Calculated properties

compound  case  method  remark  result
gas-phase reaction Al(N(CH3)2)2(hfac) → AlH(N(CH3)2)(hfac) + CH3NCH2  hfac: hexafluoroacetylacetonate  CCSD(T)//PBE0-D3(BJ)  not checked against measurements  reaction enthalpy at 298 K 164.4 kJ/mol
the gas-phase reaction CH3CH2CH3 → C2H5 + CH3  -  ωB97M(2)//PBE0-D3(BJ)  -  reaction enthalpy at 298 K 378.3 kJ/mol
the gas-phase ligand exchange AlF3 + AlI3 → AlF2I + AlFI2  -  PBE0-D3(BJ)//ωB97X-D3(BJ)  not checked against measurements  reaction enthalpy at 298 K 4.9 kJ/mol
vapor-phase conversion of PtCl2(CO) into PtHCl3(CO) via HCl oxidative addition  -  CCSD(T)//ωB97X-D3(BJ)  the same calculation in ωB97M-V missed its lab check on transition metals' reaction enthalpies  reaction enthalpy at 298 K -1.2 kJ/mol
the gas-phase reaction Co(MeCp)2 + H2O → Co(MeCp)(OH) + MeCpH  -  ωB97M(2)//PBE0-D3(BJ)  not checked against measurements; far from the other functionals; a ground state's spin is unsure  reaction enthalpy at 298 K 235.2 kJ/mol
gas-phase reaction Ir(CH2CHCHCH2)Cp → Ir(CH2CHCHCH2) + Cp  -  ωB97M(2)//PBE0-D3(BJ)  not checked against measurements  reaction enthalpy at 298 K 564.5 kJ/mol
Pt(CH<sub>2</sub>CHCH<sub>2</sub>)<sub>2</sub> + N<sub>2</sub>H<sub>4</sub> → Pt(CH<sub>2</sub>CHCH<sub>2</sub>)(NH<sub>2</sub>NH) + CH<sub>3</sub>CHCH<sub>2</sub> (gas-phase protonolysis)  -  PBE0-D3(BJ)//ωB97X-D3(BJ)  the same calculation in ωB97M-V missed its lab check on transition metals' reaction enthalpies  reaction enthalpy at 298 K 39.1 kJ/mol
the gas-phase reaction WOBr2 → WOBr + Br  -  optB88-vdW//PBE0-D3(BJ)  not checked against measurements; a ground state's spin is unsure  reaction enthalpy at 298 K 393.1 kJ/mol
gas-phase reaction Al(CH3CH(CH2)CH3)2(iPr-amd) → Al(CH3CH(CH2)CH3)(iPr-amd) + CH3CH(CH2)CH3  iPr-amd: N,N'-diisopropylacetamidinate  PBE0-D3(BJ)  not checked against measurements  reaction enthalpy at 298 K 328.1 kJ/mol; reaction entropy at 298 K and 1 bar 217 J/(mol K)
protolytic cleavage of a ligand from TiCl<sub>4</sub> by HN(CH<sub>3</sub>)<sub>2</sub> yielding Ti(N(CH<sub>3</sub>)<sub>2</sub>)Cl<sub>3</sub> and HCl in the gas phase  -  r²SCAN-D4//ωB97X-D3(BJ)  the same calculation in ωB97M-V missed its lab check on transition metals' reaction enthalpies  reaction enthalpy at 298 K 31.0 kJ/mol
gas-phase reaction CH2CCHC(CH2)OH → CH2CCCCH2 + H2O  -  RPBE//PBE0-D3(BJ)  not checked against measurements  reaction enthalpy at 298 K 92.0 kJ/mol
gas-phase abstraction pathway from WBr5 + SiH3 to WBr4 + SiH3Br  -  PW6B95-D3(BJ)//ωB97X-D3(BJ)  the same calculation in ωB97M-V missed its lab check on transition metals' reaction enthalpies; strong spin-orbit coupling is left out  reaction enthalpy at 298 K -197.6 kJ/mol
gas-phase protolysis Rh(C2H4)2(acac) + CH3OH → Rh(C2H4)2(CH3O) + Hacac  Hacac: acetylacetone (enol), acac: acetylacetonate  PW6B95-D3(BJ)//ωB97X-D3(BJ)  the same calculation in ωB97M-V missed its lab check on transition metals' reaction enthalpies  reaction enthalpy at 298 K 129.1 kJ/mol
gas-phase reaction Rh(dmap)3 + NH3 → Rh(NH2)(dmap)2 + Hdmap  dmap: 1-dimethylamino-2-propoxo  ωB97M(2)//PBE0-D3(BJ)  not checked against measurements  reaction enthalpy at 298 K 78.0 kJ/mol
the gas-phase reaction Al(CH3CH(CH3)O)(CH3)2 + SiCl(OSiH3)3 → Al(CH3)2Cl + Si(OSiH3)3(OCH(CH3)2)  second reactant: a molecular model of a chloride; surface modeled: silica  PW6B95-D3(BJ)//ωB97X-D3(BJ)  not checked against measurements  reaction enthalpy at 298 K -50.6 kJ/mol
gas-phase reaction TeH(SH) → Te + H2S  -  PBE0-D3(BJ)  not checked against measurements; spin-orbit coupling is treated only roughly  reaction enthalpy at 298 K 118.0 kJ/mol; reaction entropy at 298 K and 1 bar 102 J/(mol K)
gas-phase reaction CH3NH2 → CH2NH + H2  -  optB88-vdW//PBE0-D3(BJ)  not checked against measurements  reaction enthalpy at 298 K 97.1 kJ/mol
IrCl(CO)<sub>3</sub> + HCOOH → Ir(HCOO)(CO)<sub>3</sub> + HCl (gas-phase protonolysis)  -  ωB97M-V//ωB97X-D3(BJ)  this method missed its lab check on transition metals' reaction enthalpies  reaction enthalpy at 298 K 42.6 kJ/mol; Gibbs energy of reaction at 100 °C and 1 bar 52.4 kJ/mol; Gibbs energy of reaction at 200 °C and 1 bar 54.9 kJ/mol; Gibbs energy of reaction at 300 °C and 1 bar 57.3 kJ/mol; Gibbs energy of reaction at 400 °C and 1 bar 59.6 kJ/mol
gas-phase reaction Ni(acac)2 → Ni(acac) + acac  acac: acetylacetonate  PBE0-D3(BJ)  not checked against measurements; a ground state's spin is unsure  reaction enthalpy at 298 K 360.3 kJ/mol; reaction entropy at 298 K and 1 bar 229 J/(mol K)
gas-phase reaction MoOF4 + Si(CH3)(OSiH3)3 → MoO(CH3)F3 + SiF(OSiH3)3  second reactant: a molecular model of a methyl; surface modeled: a low-k organosilicate  PBE0-D3(BJ)//ωB97X-D3(BJ)  not checked against measurements  reaction enthalpy at 298 K -23.8 kJ/mol
formation of RhH(SiHCl<sub>2</sub>)Cl(CO) from RhCl(CO) and SiH<sub>2</sub>Cl<sub>2</sub> by gas-phase oxidative addition  -  CCSD(T)//ωB97X-D3(BJ)  the same calculation in ωB97M-V missed its lab check on transition metals' reaction enthalpies  reaction enthalpy at 298 K -202.8 kJ/mol
the gas-phase protolysis AlCl3 + (CH3)3CNH2 → Al((CH3)3CNH)Cl2 + HCl  -  ωB97M-V//ωB97X-D3(BJ)  -  reaction enthalpy at 298 K 51.9 kJ/mol; Gibbs energy of reaction at 100 °C and 1 bar 60.2 kJ/mol; Gibbs energy of reaction at 200 °C and 1 bar 63.0 kJ/mol; Gibbs energy of reaction at 300 °C and 1 bar 65.9 kJ/mol; Gibbs energy of reaction at 400 °C and 1 bar 68.7 kJ/mol
gas-phase reaction CH3NHCN → CH2NCN + H2  -  r²SCAN+rVV10//PBE0-D3(BJ)  not checked against measurements  reaction enthalpy at 298 K 124.6 kJ/mol
gas-phase abstraction Ni(EtCp)2 + H → Ni(cyclo[C(CH2CH2)CHCHCHCH])(EtCp) + H2  -  PW6B95-D3(BJ)//ωB97X-D3(BJ)  the same calculation in ωB97M-V missed its lab check on transition metals' reaction enthalpies  reaction enthalpy at 298 K -11.9 kJ/mol
the gas-phase reaction BH3 + H2O → BH2(OH) + H2  -  ωB97M(2)//PBE0-D3(BJ)  -  reaction enthalpy at 298 K -134.1 kJ/mol
the gas-phase reaction VH4 + H2O → VH3(OH) + H2  -  CCSD(T)//PBE0-D3(BJ)  not checked against measurements; a large T1 diagnostic  reaction enthalpy at 298 K -183.2 kJ/mol
gas-phase reaction SiH2(CH3)2 → C2H6 + SiH2  -  optB88-vdW//PBE0-D3(BJ)  not checked against measurements  reaction enthalpy at 298 K 263.3 kJ/mol
gas-phase reaction SiI2(CH3)2 → SiI2CH2 + CH4  -  ωB97M-V//PBE0-D3(BJ)  not checked against measurements  reaction enthalpy at 298 K 242.3 kJ/mol
ZrF<sub>4</sub> + HI → ZrF<sub>3</sub>I + HF (gas-phase protonolysis)  -  ωB97M-V//ωB97X-D3(BJ)  this method missed its lab check on transition metals' reaction enthalpies  reaction enthalpy at 298 K 43.1 kJ/mol; Gibbs energy of reaction at 100 °C and 1 bar 40.4 kJ/mol; Gibbs energy of reaction at 200 °C and 1 bar 40.0 kJ/mol; Gibbs energy of reaction at 300 °C and 1 bar 39.5 kJ/mol; Gibbs energy of reaction at 400 °C and 1 bar 39.1 kJ/mol
the gas-phase reaction Cu(hfac)(vtms) + NH3 → Cu(NH2)(vtms) + Hhfac  hfac: hexafluoroacetylacetonato, vtms: vinyltrimethylsilane  CCSD(T)//PBE0-D3(BJ)  not checked against measurements  reaction enthalpy at 298 K 151.9 kJ/mol
gas-phase reaction Ga(OtBu) → Ga(OH) + Me2C=CH2  -  CCSD(T)//PBE0-D3(BJ)  not checked against measurements  reaction enthalpy at 298 K 58.4 kJ/mol
the gas-phase reaction ZnMe(NMe2) → ZnHMe + MeN=CH2  -  PBE0-D3(BJ)  not checked against measurements  reaction enthalpy at 298 K 112.0 kJ/mol; reaction entropy at 298 K and 1 bar 141 J/(mol K)